Calculated properties

PbSiGe3C5 [R3m, #160] | PET-OMat-S (machine-learned potential) | alloy formation enthalpy from the R3m parent compounds PbSi4C5 and PbGe4C5: 11.65 meV per atom